Calculated properties

With DFT (PBE), we obtain for a neutral N interstitial in TiTaNbC3 [P3m1] (24-atom cell) a max. displacement of host atoms of 0.169 angstrom. With DFT (r2SCAN), we obtain for a neutral S interstitial in MgCdS2 [I-42d] (32-atom cell) a max. displacement of host atoms of 1.050 angstrom. With DFT (PBE), we obtain for neutral Li_i in cubic Gd2O3 (supercell of 40 atoms) a max. displacement of host atoms of 0.223 angstrom. With DFT (PBEsol), we obtain for neutral V_Co in B20 CoGe [P213] (supercell of 32 atoms) a max. displacement of host atoms of 0.094 angstrom. With DFT (PBEsol), we obtain for neutral Nb_i in Hf2ZrNbO8 [Amm2] (supercell of 24 atoms) a max. displacement of host atoms of 0.272 angstrom. Calculations on neutral Mo_i in hexagonal MoTe2 (supercell of 24 atoms) with rev-vdW-DF2 yield a max. displacement of host atoms of 1.494 angstrom. With DFT (PBE), we obtain for neutral O_i in YLuTa2O8 [C2] (supercell of 24 atoms) a max. displacement of host atoms of 0.556 angstrom. With DFT (PBE), we obtain for neutral Li_i in C [Fd-3m] (supercell of 32 atoms) a max. displacement of host atoms of 0.090 angstrom.